Relaxed structures from a DFT study of these cases:
- an O vacancy with added 2 H near the interface of monoclinic HfO2(001) on amorphous SiO2
- an O vacancy near the interface of monoclinic HfO2(001) on amorphous SiO2

They can include metastable forms and reference structures, such as a clean host or a free molecule. Learned potentials proposed many of the starting structures, and made any amorphous part.

A periodic cell (H2Hf50O177Si39, charge +3, net moment 1 μB), relaxed in r2SCAN:
268
Lattice="11.4649 0 0 0.1224 11.5557 0 0 0 26.6217" pbc="T T T"
O 0.542 4.06 0.03
O 10.496 1.819 0.085
O 2.899 8.623 0.075
O 7.953 8.835 0.098
O 3.451 11.301 0.081
O 1.199 6.711 0.21
O 6.137 4.138 0.285
O 2.79 2.274 0.504
O 9.663 5.274 0.531
O 0.606 9.29 0.498
O 7.46 0.245 0.604
Hf 5.69 11.384 0.632
O 5.494 6.987 0.724
Hf 3.581 6.762 0.896
Hf 10.011 9 0.946
Hf 0.789 2.219 1.189
Hf 7.756 4.484 1.198
Hf 9.134 0.772 1.368
Hf 4.716 3.172 1.354
Hf 2.414 10.081 1.52
Hf 0.142 5.562 1.552
Hf 6.84 7.986 1.643
O 3.611 4.892 1.747
O 1.197 0.297 1.773
O 8.31 2.681 1.798
O 5.854 9.717 1.875
O 10.65 7.341 2.001
O 5.48 1.444 2.365
O 7.761 6.155 2.441
O 10.143 10.682 2.401
O 0.92 3.758 2.527
O 3.295 8.339 2.556
O 10.825 1.735 2.736
O 8.626 8.66 2.711
O 6.305 4.02 2.804
O 1.661 6.257 2.834
O 3.853 10.954 2.777
O 3.536 2.834 3.221
O 10.331 5.095 3.226
O 8.142 0.541 3.263
O 1.249 9.718 3.263
O 5.896 7.567 3.474
Hf 7.148 2.277 3.636
Hf 0.347 11.538 3.625
Hf 2.628 4.606 3.66
Hf 9.508 6.951 3.671
Hf 4.843 9.333 3.709
Hf 3.984 1.04 3.996
Hf 10.87 3.339 4.118
Hf 6.329 5.68 4.123
Hf 1.778 7.918 4.091
Hf 8.688 10.294 4.061
O 1.947 0.765 4.423
O 6.671 10.016 4.449
O 8.865 3.004 4.514
O 4.329 5.381 4.467
O 11.234 7.541 4.571
O 5.872 1.299 5.033
O 1.312 3.615 5.097
O 8.22 5.911 5.099
O 3.651 8.228 5.149
O 10.561 10.527 5.059
O 4.379 10.701 5.343
O 11.16 1.453 5.358
O 6.602 3.768 5.371
O 2.066 6.06 5.415
O 8.953 8.376 5.365
O 3.606 2.034 5.909
O 10.504 4.391 5.943
O 1.375 8.97 5.922
O 8.298 11.321 5.909
O 5.963 6.598 6.034
Hf 6.301 10.963 6.242
Hf 1.61 1.722 6.258
Hf 8.493 4.046 6.295
Hf 3.942 6.356 6.323
Hf 10.863 8.616 6.304
Hf 9.92 0.401 6.69
Hf 5.335 2.74 6.674
Hf 0.777 5.048 6.736
Hf 7.704 7.345 6.732
Hf 3.118 9.644 6.704
O 4.371 4.524 7.13
O 6.741 9.136 7.108
O 2.146 11.433 7.079
O 9.038 2.252 7.182
O 11.329 6.849 7.244
O 6.242 1.051 7.66
O 1.654 3.358 7.716
O 8.578 5.667 7.745
O 10.901 10.266 7.678
O 4.01 7.957 7.761
O 4.797 10.525 7.92
O 0.115 1.264 8.006
O 7.033 3.621 7.969
O 2.451 5.931 8.031
O 9.351 8.194 8.027
O 8.81 0.054 8.508
O 2.009 9.276 8.525
O 4.295 2.417 8.555
O 11.13 4.681 8.621
O 6.652 7.039 8.667
Hf 7.935 1.866 8.876
Hf 3.339 4.204 8.914
Hf 5.683 8.811 8.895
Hf 1.094 11.068 8.87
Hf 10.223 6.505 9.008
Hf 4.772 0.581 9.227
Hf 0.15 2.884 9.342
Hf 9.367 9.812 9.323
Hf 7.104 5.204 9.352
Hf 2.508 7.521 9.387
O 2.748 0.205 9.7
O 5.103 4.926 9.829
O 7.394 9.515 9.772
O 0.532 7.103 9.935
O 9.658 2.309 9.997
O 6.606 0.844 10.262
O 2.043 3.107 10.288
O 8.958 5.361 10.34
O 11.226 10.118 10.276
O 4.359 7.794 10.404
O 7.334 3.323 10.503
O 5.135 10.233 10.506
O 0.501 0.978 10.637
O 2.829 5.571 10.598
O 9.685 7.896 10.738
O 4.36 1.567 11.078
O 8.933 11.02 11.103
O 2.039 8.974 11.171
O 11.273 3.855 11.251
Hf 2.425 1.298 11.379
Hf 9.21 3.718 11.528
O 6.72 6.19 11.522
Hf 4.731 5.926 11.583
Hf 0.115 8.196 11.64
Hf 7.016 10.481 11.601
Hf 10.516 0.074 11.742
Hf 6.182 2.225 11.788
Hf 3.818 9.471 11.844
Hf 1.56 4.607 12
O 5.037 3.902 12.437
Hf 8.38 7.07 12.415
O 1.489 6.862 12.494
O 7.576 8.863 12.478
O 2.563 2.894 12.821
O 10.821 9.859 12.756
O 7.2 0.651 12.897
O 9.724 1.494 13.005
O 7.734 3.03 12.993
O 9.392 5.02 13.028
O 3.983 7.774 12.978
O 5.228 10.633 13.04
O 3.317 5.403 13.242
O 10.526 7.153 13.222
O 0.749 0.701 13.389
Si 4.016 3.204 13.535
H 10.267 9.662 13.525
O 4.872 1.729 13.575
O 0.493 4.808 13.631
Si 2.723 6.89 13.552
H 0.466 1.596 13.655
Si 8.257 1.655 13.699
Si 10.608 5.625 13.943
Si 4.968 0.185 14.231
O 1.571 9.849 14.263
O 8.042 6.873 14.359
Si 0.777 11.217 14.713
O 2.279 7.398 15.021
O 3.689 11.487 14.957
O 3.837 3.546 15.055
O 10.702 10.942 15.111
O 8.119 1.648 15.303
O 6.051 0.197 15.407
O 10.402 5.363 15.52
O 9.123 8.939 15.492
Si 1.733 8.813 15.571
Si 8.233 7.58 15.788
O 1.355 0.29 16.014
O 0.241 8.777 16.168
Si 10.361 9.704 16.162
Si 6.809 1.349 16.276
O 5.916 2.703 16.418
O 6.796 7.906 16.4
Si 2.952 11.206 16.371
Si 4.554 3.596 16.505
O 2.756 9.597 16.554
O 4.77 5.167 16.769
O 8.994 6.792 16.998
Si 10.254 5.782 17.09
O 3.47 2.999 17.528
O 0.148 6.531 17.534
O 3.502 0.371 17.614
O 4.604 7.707 17.649
O 10.05 10.28 17.59
O 7.151 0.766 17.729
Si 6.111 8.309 17.802
Si 4.212 6.155 17.942
O 6.344 9.894 17.896
O 2.625 6.029 18.096
O 10.038 4.618 18.22
Si 3.09 1.732 18.446
O 1.515 1.657 18.737
Si 1.199 6.374 18.756
Si 6.989 11.084 18.78
O 6.698 7.657 19.172
Si 9.997 10.598 19.179
O 4.989 5.65 19.259
O 10.732 0.373 19.44
O 8.412 10.748 19.495
O 1.291 7.751 19.573
Si 10.736 4.367 19.707
O 0.675 5.179 19.705
O 3.992 1.804 19.757
Si 0.381 1.45 19.889
O 5.853 11.368 19.876
O 11.039 2.825 20.018
O 10.708 9.39 19.982
Si 6.174 6.404 20.06
O 7.41 5.418 20.324
Si 0.711 8.916 20.508
O 1.795 10.133 20.465
Si 4.799 0.802 20.739
O 9.827 4.875 20.941
O 1.149 0.989 21.253
O 5.503 6.805 21.487
O 3.647 0.013 21.588
O 5.872 1.674 21.552
Si 8.354 4.989 21.567
Si 2.174 11.229 21.62
O 5.267 4.169 21.974
O 0.566 8.436 22.049
O 7.795 3.559 22.152
Si 6.29 2.98 22.385
Si 5.055 5.671 22.556
O 8.305 6.152 22.719
O 1.703 10.577 23.048
O 3.552 5.786 23.071
Si 0.748 9.285 23.412
O 6.093 2.477 23.923
O 5.994 5.798 23.871
Si 7.39 6.564 24.007
O 10.774 9.75 23.967
O 10.149 0.661 24.306
O 1.704 4.668 24.337
O 7.127 8.132 24.255
O 11.239 2.959 24.391
Si 3.22 5.145 24.526
O 8.282 10.399 24.488
O 3.548 1.399 24.571
O 1.347 8.348 24.585
O 10.7 5.474 24.745
Si 9.814 10.735 24.787
Si 4.819 2.411 24.887
O 4.127 3.858 24.938
Si 0.331 4.334 25.036
Si 11.097 1.587 25.179
O 8.13 5.992 25.347
Si 7.283 9.389 25.271
O 1.133 1.058 25.67
O 3.462 6.201 25.675
O 5.945 10.167 25.7
Si 9.686 6.183 25.772
Si 2.77 1.072 25.955
O 10.148 7.691 26.01
Si 1.398 8.188 26.179
O 5.218 1.8 26.364
O 9.979 10.751 26.416

A periodic cell (H2Hf50O177Si39, charge +3, net moment 1 μB), relaxed in r2SCAN:
268
Lattice="11.4649 0 0 0.1224 11.5557 0 0 0 26.6217" pbc="T T T"
O 0.529 4.065 0.044
O 10.502 1.822 0.095
O 2.911 8.624 0.088
O 7.958 8.829 0.089
O 3.459 11.313 0.079
O 1.198 6.719 0.224
O 6.176 4.139 0.288
O 2.808 2.287 0.5
O 9.658 5.303 0.504
O 0.619 9.302 0.503
O 7.474 0.256 0.6
Hf 5.708 11.392 0.62
O 5.494 6.993 0.745
Hf 3.581 6.767 0.934
Hf 10.023 9.008 0.945
Hf 0.802 2.229 1.19
Hf 7.786 4.49 1.212
Hf 4.741 3.175 1.338
Hf 9.148 0.776 1.371
Hf 2.433 10.092 1.522
Hf 0.146 5.57 1.552
Hf 6.851 7.995 1.641
O 1.215 0.307 1.771
O 8.337 2.689 1.812
O 3.642 4.888 1.759
O 5.872 9.731 1.879
O 10.662 7.351 2.004
O 5.5 1.457 2.358
O 7.777 6.169 2.445
O 10.159 10.692 2.402
O 0.937 3.77 2.532
O 3.317 8.354 2.568
O 10.845 1.746 2.736
O 8.639 8.672 2.715
O 6.327 4.03 2.811
O 1.692 6.266 2.824
O 3.87 10.963 2.788
O 3.554 2.838 3.217
O 10.332 5.1 3.215
O 8.153 0.549 3.262
O 1.263 9.725 3.259
O 5.918 7.583 3.483
Hf 7.169 2.289 3.64
Hf 0.367 11.548 3.621
Hf 2.654 4.612 3.658
Hf 9.524 6.965 3.674
Hf 4.87 9.349 3.717
Hf 4.006 1.053 3.996
Hf 10.892 3.35 4.118
Hf 6.349 5.693 4.123
Hf 1.803 7.929 4.09
Hf 8.708 10.308 4.06
O 1.969 0.773 4.422
O 8.889 3.002 4.529
O 4.351 5.396 4.47
O 6.694 10.03 4.462
O 11.257 7.542 4.576
O 5.893 1.313 5.037
O 10.578 10.545 5.046
O 1.334 3.628 5.097
O 8.241 5.926 5.098
O 3.675 8.24 5.153
O 11.182 1.47 5.347
O 6.626 3.782 5.375
O 2.09 6.077 5.416
O 8.982 8.393 5.378
O 4.41 10.714 5.362
O 3.631 2.055 5.907
O 10.528 4.422 5.935
O 1.401 8.997 5.907
O 8.318 11.354 5.908
O 5.989 6.61 6.039
Hf 1.635 1.738 6.248
Hf 8.519 4.066 6.295
Hf 3.968 6.37 6.326
Hf 10.896 8.63 6.302
Hf 6.328 10.983 6.255
Hf 9.943 0.427 6.679
Hf 5.358 2.753 6.678
Hf 0.803 5.065 6.734
Hf 7.727 7.363 6.734
Hf 3.145 9.652 6.707
O 4.388 4.534 7.127
O 6.766 9.157 7.116
O 2.2 11.457 7.077
O 9.096 2.295 7.221
O 11.384 6.878 7.269
O 10.914 10.294 7.634
O 6.27 1.071 7.675
O 1.679 3.374 7.715
O 8.605 5.688 7.733
O 4.038 7.97 7.763
O 0.141 1.286 7.975
O 7.062 3.637 7.965
O 2.467 5.942 8.038
O 4.824 10.537 7.968
O 9.392 8.193 8.058
O 8.832 0.08 8.51
O 2.015 9.281 8.503
O 4.316 2.433 8.565
O 11.159 4.702 8.619
O 6.681 7.069 8.661
Hf 7.964 1.89 8.887
Hf 3.362 4.224 8.921
Hf 5.708 8.832 8.907
Hf 1.137 11.099 8.853
Hf 10.291 6.532 9.037
Hf 4.781 0.61 9.26
Hf 0.194 2.89 9.327
Hf 7.159 5.231 9.323
Hf 9.424 9.841 9.3
Hf 2.506 7.539 9.386
O 2.786 0.182 9.747
O 5.148 4.974 9.791
O 7.424 9.534 9.761
O 0.544 7.138 10.016
O 9.681 2.239 10.104
O 11.25 10.188 10.179
O 6.641 0.878 10.277
O 2.064 3.138 10.282
O 9.008 5.384 10.302
O 4.388 7.833 10.389
O 0.582 1.044 10.545
O 7.364 3.373 10.503
O 2.874 5.597 10.606
O 5.172 10.276 10.637
O 9.722 7.988 10.868
O 4.38 1.588 11.101
O 2.091 8.953 11.117
O 9 10.956 11.122
O 11.271 3.882 11.223
Hf 2.434 1.281 11.448
Hf 9.223 3.783 11.532
Hf 4.812 5.949 11.54
O 6.79 6.245 11.513
Hf 7.108 10.517 11.544
Hf 10.561 0.231 11.653
Hf 6.2 2.261 11.802
Hf 0.152 8.289 11.765
Hf 3.805 9.393 11.851
Hf 1.542 4.629 11.957
O 5.118 3.984 12.4
O 1.564 6.848 12.537
Hf 8.387 7.17 12.494
O 7.401 8.9 12.557
O 11.319 10.183 12.652
O 2.585 2.955 12.794
O 7.151 0.633 12.921
O 7.813 2.995 12.981
O 9.404 5.119 13.018
O 4.063 7.668 12.964
O 9.729 1.361 13.125
O 0.886 0.628 13.199
O 3.369 5.29 13.262
O 10.572 7.234 13.305
O 5.217 10.553 13.393
O 4.909 1.871 13.545
Si 3.987 3.467 13.51
O 0.489 4.83 13.604
Si 2.8 6.801 13.587
Si 8.252 1.604 13.732
H 0.933 1.367 13.828
H 5.758 9.925 13.914
Si 10.636 5.676 13.966
O 1.644 9.437 14.037
Si 0.523 10.714 14.172
Si 4.835 0.438 14.328
O 8.015 6.912 14.407
O 3.327 0.282 14.776
O 10.544 10.392 14.897
O 3.875 3.563 15.078
O 2.48 7.223 15.101
O 8.012 1.65 15.326
O 5.839 0.337 15.549
O 10.465 5.416 15.544
Si 1.879 8.679 15.508
O 1.141 11.458 15.57
Si 8.133 7.334 15.963
O 9.223 8.519 16.088
Si 2.653 11.254 16.081
O 0.449 8.611 16.215
Si 10.501 9.461 16.229
O 2.928 9.653 16.258
Si 6.741 1.442 16.361
O 6.681 7.815 16.437
O 5.902 2.819 16.548
Si 4.5 3.659 16.565
O 4.656 5.235 16.821
O 8.604 6.192 17.027
Si 10.101 5.584 17.135
O 3.042 0.444 17.378
O 3.386 3.043 17.543
O 4.431 7.778 17.625
O 10.406 10.337 17.554
O 11.227 6.578 17.747
O 7.106 0.795 17.774
Si 5.957 8.335 17.784
O 6.257 9.916 17.807
Si 4.001 6.237 17.933
O 2.396 6.098 17.952
O 10.102 4.313 18.162
Si 2.919 1.731 18.362
Si 6.99 11.032 18.733
O 1.385 1.809 18.811
Si 1.017 6.368 18.765
Si 10.069 10.573 19.116
O 6.503 7.721 19.185
O 4.706 5.783 19.313
O 8.454 10.621 19.288
O 10.682 0.381 19.544
O 3.954 1.556 19.557
O 1.244 7.696 19.626
Si 10.694 4.276 19.715
O 0.628 5.104 19.693
O 5.944 11.269 19.93
Si 0.327 1.455 19.998
O 10.702 9.373 19.996
Si 5.979 6.46 20.058
O 10.968 2.802 20.274
O 7.209 5.444 20.25
Si 0.689 8.89 20.536
O 1.795 10.089 20.481
Si 4.79 0.722 20.656
O 9.678 4.944 20.777
O 1.176 0.948 21.292
O 5.769 1.745 21.409
Si 8.224 5.027 21.446
O 5.409 6.856 21.526
Si 2.198 11.182 21.627
O 3.793 11.517 21.57
O 7.704 3.589 22.045
O 5.176 4.208 21.981
O 0.544 8.421 22.079
Si 6.208 2.999 22.302
Si 5.001 5.705 22.587
O 8.225 6.182 22.61
O 3.512 5.822 23.135
O 1.744 10.539 23.065
Si 0.763 9.271 23.432
O 6.055 2.436 23.828
O 5.981 5.815 23.873
Si 7.383 6.581 23.948
O 10.802 9.758 23.996
O 7.124 8.147 24.228
O 10.152 0.666 24.312
O 11.194 2.977 24.406
O 1.733 4.581 24.372
O 8.297 10.398 24.488
O 3.541 1.406 24.563
Si 3.224 5.125 24.569
O 1.36 8.328 24.599
O 10.757 5.516 24.74
Si 9.825 10.74 24.795
Si 4.83 2.397 24.855
O 4.175 3.86 24.951
Si 0.332 4.333 25.045
Si 11.092 1.598 25.185
O 8.174 6.009 25.255
Si 7.29 9.387 25.259
O 1.136 1.086 25.673
O 3.447 6.167 25.73
Si 9.704 6.209 25.74
O 5.957 10.17 25.696
Si 2.775 1.084 25.953
O 10.161 7.714 26.005
Si 1.408 8.191 26.192
O 5.245 1.799 26.335
O 9.984 10.76 26.424

A periodic cell (H2Hf50O177Si39, charge +3, net moment 1 μB), relaxed in r2SCAN:
268
Lattice="11.4649 0 0 0.1224 11.5557 0 0 0 26.6217" pbc="T T T"
O 0.529 4.072 0.031
O 10.48 1.832 0.087
O 2.883 8.633 0.075
O 7.932 8.845 0.103
O 3.435 11.312 0.088
O 1.179 6.726 0.197
O 6.115 4.149 0.301
O 2.775 2.284 0.507
O 9.64 5.282 0.533
O 0.589 9.301 0.49
O 7.442 0.25 0.613
Hf 5.672 11.392 0.637
O 5.47 6.994 0.732
Hf 3.556 6.767 0.894
Hf 9.994 9.008 0.941
Hf 0.772 2.229 1.19
Hf 7.739 4.488 1.211
Hf 9.118 0.781 1.37
Hf 4.696 3.176 1.364
Hf 0.124 5.575 1.548
Hf 2.396 10.088 1.522
Hf 6.818 7.992 1.647
O 1.182 0.307 1.778
O 8.288 2.683 1.804
O 3.592 4.896 1.753
O 5.829 9.721 1.879
O 10.629 7.349 2
O 5.459 1.447 2.378
O 10.122 10.688 2.397
O 0.899 3.767 2.529
O 7.74 6.159 2.452
O 3.275 8.345 2.559
O 10.805 1.742 2.733
O 8.605 8.664 2.712
O 6.286 4.022 2.823
O 1.645 6.264 2.828
O 3.83 10.958 2.795
O 3.511 2.833 3.232
O 10.313 5.104 3.227
O 8.127 0.547 3.273
O 1.225 9.72 3.258
O 5.874 7.567 3.482
Hf 7.123 2.276 3.65
Hf 0.325 11.542 3.623
Hf 2.603 4.609 3.664
Hf 9.484 6.954 3.672
Hf 4.82 9.334 3.716
Hf 3.965 1.044 4.013
Hf 10.841 3.343 4.118
Hf 6.306 5.683 4.136
Hf 1.756 7.923 4.089
Hf 8.665 10.294 4.057
O 1.928 0.756 4.44
O 8.835 3.023 4.51
O 4.308 5.375 4.479
O 6.647 10.016 4.45
O 11.213 7.546 4.567
O 10.533 10.53 5.046
O 5.853 1.294 5.053
O 1.285 3.615 5.101
O 8.2 5.907 5.113
O 3.629 8.222 5.155
O 11.133 1.452 5.343
O 6.569 3.76 5.403
O 2.043 6.06 5.412
O 8.927 8.369 5.371
O 4.364 10.694 5.365
O 3.588 2.046 5.93
O 1.351 8.984 5.915
O 8.272 11.296 5.92
O 10.473 4.377 5.956
O 5.944 6.586 6.05
Hf 1.584 1.727 6.259
Hf 8.462 4.043 6.311
Hf 3.921 6.352 6.328
Hf 10.838 8.613 6.302
Hf 6.285 10.943 6.252
Hf 9.894 0.405 6.677
Hf 5.313 2.731 6.71
Hf 0.741 5.058 6.737
Hf 7.691 7.328 6.747
Hf 3.091 9.631 6.712
O 8.961 2.227 7.148
O 6.695 9.103 7.112
O 2.181 11.456 7.109
O 4.352 4.52 7.161
O 11.296 6.849 7.236
O 10.877 10.276 7.649
O 6.184 1.021 7.687
O 1.644 3.369 7.724
O 8.548 5.647 7.774
O 3.993 7.946 7.772
O 0.104 1.281 7.963
O 7 3.603 8.018
O 2.415 5.943 8.024
O 9.331 8.183 8.031
O 4.768 10.488 7.963
O 8.797 0.064 8.516
O 1.984 9.277 8.512
O 4.252 2.396 8.631
O 11.14 4.699 8.629
O 6.625 7.01 8.702
Hf 7.921 1.86 8.887
Hf 3.271 4.231 8.908
Hf 5.664 8.772 8.915
Hf 1.084 11.092 8.864
Hf 10.212 6.501 9.04
Hf 4.725 0.506 9.24
Hf 0.15 2.886 9.343
Hf 9.394 9.818 9.302
Hf 7.099 5.184 9.408
Hf 2.446 7.527 9.397
O 7.38 9.534 9.722
O 2.722 0.143 9.834
O 9.636 2.426 9.882
O 5.078 4.854 9.881
O 0.503 7.113 9.926
O 11.236 10.111 10.197
O 6.537 0.84 10.309
O 2.056 3.072 10.328
O 8.954 5.35 10.391
O 4.345 7.782 10.429
H 4.103 2.459 10.476
O 0.433 0.981 10.558
O 7.341 3.288 10.569
O 2.8 5.569 10.604
O 5.128 10.263 10.608
O 9.64 7.907 10.76
O 4.28 1.719 11.085
O 2.033 8.948 11.135
O 8.973 10.947 11.109
O 11.28 3.853 11.258
Hf 2.199 1.215 11.538
O 6.696 6.13 11.544
Hf 7.105 10.459 11.536
Hf 9.251 3.661 11.575
Hf 4.71 5.888 11.601
Hf 11.522 8.206 11.725
Hf 3.748 9.396 11.834
Hf 10.742 11.474 11.833
Hf 6.258 2.212 11.869
Hf 1.55 4.597 12.047
Hf 8.379 7.047 12.419
O 7.41 8.786 12.446
O 5.046 3.805 12.516
O 1.495 6.875 12.544
O 10.999 9.8 12.727
O 7.231 0.615 12.929
O 9.727 1.531 12.877
O 2.539 2.879 12.859
O 3.99 7.781 13.034
O 0.934 0.482 13.058
O 7.722 3 13.072
O 9.352 4.958 13.087
O 10.483 7.077 13.192
O 3.332 5.401 13.257
O 5.436 10.41 13.31
O 4.736 1.509 13.547
Si 3.997 3.083 13.556
Si 2.724 6.88 13.602
Si 8.335 1.618 13.707
O 0.475 4.803 13.657
H 5.859 9.651 13.767
Si 10.577 5.592 13.974
O 1.703 9.773 14.235
Si 5.003 0.13 14.415
O 8.08 6.949 14.374
Si 0.9 11.219 14.461
O 10.828 11.03 14.966
O 3.932 3.428 15.075
O 2.302 7.357 15.087
O 3.886 11.065 15.151
O 8.258 1.629 15.321
O 6.143 0.308 15.484
Si 1.628 8.761 15.549
O 8.965 9.158 15.485
O 10.397 5.394 15.56
O 1.502 0.381 15.73
Si 8.251 7.707 15.784
O 11.525 8.665 15.883
Si 10.356 9.808 15.964
Si 6.955 1.441 16.327
O 6.086 2.811 16.427
O 6.783 7.916 16.393
Si 2.86 11.121 16.411
Si 4.659 3.61 16.511
O 4.775 5.201 16.703
O 2.427 9.577 16.71
O 9.082 6.972 16.982
Si 10.284 5.892 17.108
O 10.246 10.386 17.442
O 3.623 2.97 17.549
O 3.4 0.328 17.636
O 0.206 6.596 17.552
O 4.601 7.742 17.638
O 7.227 0.828 17.778
Si 6.111 8.35 17.796
Si 4.239 6.174 17.904
O 6.358 9.939 17.862
O 2.663 5.998 18.101
O 10.026 4.742 18.248
Si 3.122 1.729 18.443
O 1.546 1.788 18.729
Si 1.252 6.383 18.772
Si 7.066 11.089 18.766
Si 10.114 10.608 19.039
O 5.058 5.652 19.19
O 6.693 7.71 19.174
O 10.801 0.393 19.404
O 8.52 10.691 19.367
O 1.409 7.736 19.616
O 4.042 1.741 19.742
Si 10.739 4.412 19.713
O 0.694 5.195 19.711
O 10.814 9.383 19.831
Si 0.411 1.504 19.865
O 5.97 11.354 19.913
O 11.019 2.856 19.993
Si 6.19 6.431 20.04
O 7.437 5.468 20.327
Si 0.777 8.936 20.471
O 1.854 10.158 20.452
Si 4.862 0.775 20.742
O 9.844 4.901 20.968
O 1.203 1.026 21.215
O 5.472 6.806 21.452
O 3.698 0.004 21.598
O 5.907 1.682 21.556
Si 8.366 5.024 21.578
Si 2.213 11.258 21.605
O 5.255 4.172 21.955
O 0.554 8.498 22.018
O 7.79 3.6 22.162
Si 6.292 2.999 22.384
Si 5.04 5.675 22.531
O 8.309 6.188 22.728
O 1.708 10.618 23.032
O 3.542 5.789 23.061
Si 0.747 9.328 23.392
O 5.985 5.807 23.842
O 6.08 2.501 23.925
Si 7.373 6.579 24.005
O 10.774 9.783 23.96
O 10.124 0.682 24.311
O 1.688 4.692 24.337
O 7.096 8.143 24.263
O 11.233 2.97 24.391
Si 3.209 5.158 24.52
O 8.271 10.401 24.487
O 3.537 1.41 24.576
O 1.339 8.383 24.57
O 10.677 5.479 24.747
Si 9.801 10.75 24.784
Si 4.807 2.424 24.889
O 4.109 3.869 24.941
Si 0.318 4.348 25.036
Si 11.082 1.6 25.181
O 8.104 6.002 25.35
Si 7.266 9.4 25.274
O 1.118 1.068 25.675
O 3.451 6.215 25.668
O 5.93 10.183 25.702
Si 9.661 6.189 25.772
Si 2.755 1.082 25.958
O 10.124 7.699 26.006
Si 1.383 8.204 26.164
O 5.205 1.812 26.369
O 9.962 10.762 26.414
